molecular O2 at an interstitial site in a-In-Zn-O (In:Zn atomic ratio 1:1) by DD-PBE0 (remark: a learned potential made the glass; not checked against measurements, and a related check on crystals missed; the sites that gave a value needn't be typical) => standard deviation among sites neighboring voids of the 0/-1 charge-state transition level 0.35 eV
an interstitial O2 molecule in amorphous InGaZnO4 of low density (5.53 g/cm³) by HISS (remark: a learned potential made the glass; not checked against measurements, and a related check on crystals missed) => standard deviation among sites neighboring voids of the 0/-2 charge-state transition level 0.27 eV, standard deviation among sites neighboring voids of the 0/-1 charge-state transition level 0.46 eV, standard deviation among sites neighboring voids of the -1/-2 charge-state transition level 0.26 eV